Within PBEsol ΔSCF on r2SCAN geometries, a Ta atom (bonded to 4 N at 2.14 to 2.27 Å; 0.3 Å outside the electrode's outer plane) in a stack of a-HfO2 between two TaN(001) contacts (remark: atoms' shifts narrowly missed their lab check; one small model of the interface) is found to have a Ta 4f core-level shift relative to the free TaF5 molecule (solid BE from EF, molecular BE from E_vac) of -11.80 eV, a Ta 4f BE shift vs. the electrode-interior average of -0.46 eV, an initial-state shift ΔEB of the Ta 4f level relative to its mean in the interior of the electrode of -0.48 eV and a Ta 4f final-state shift (screening part only) relative to the electrode-interior mean of 0.02 eV.